Compound; Space group; System; Theory; Remark; Result; observed
VIr2Co; Pmmn; -; DFT (PBEsol); -; D(E) averaged from about 0.2 eV below to about 0.2 eV above EF 0.842 states/eV per atom; -
chalcopyrite magnesium silicon diphosphide; I-42d; -; DFT (PBEsol); -; computed minimum direct energy gap 1.146 eV; band gap = 2.03 eV (chalcopyrite)
RbNiO6I; P312; -; DFT (PBEsol); -; average volume per atom 15.2 Å³/atom; -
Fe2Ni9As; P4/mmm; -; DFT (PBEsol); -; computed bandgap energy 0.00 eV; -
HfAuGa; P-62m; lattice parameters set to HfRhGa values; AM05; -; computed bandgap energy 0.00 eV; -
dibismuth tritelluride (Bi2Te3); P-3m1; -2% (0001) biaxial strain; r2SCAN+D3(BJ); doubtful; effective mass of electrons 0.14 m0; unstrained Bi2Te3 (tetradymite, R-3m): electron mass = 0.58 m_e (density-of-states)
TiNbV2N4; P4/mmm; +2% biaxial strain in the (110) plane; DFT (PBEsol); -; average volume per atom 9.5 Å³/atom; -
Cs2YScSe4; P-3m1; -; rSCAN; doubtful: it includes the strain energy of another functional's geometry; formation energy -1.91 eV/atom; -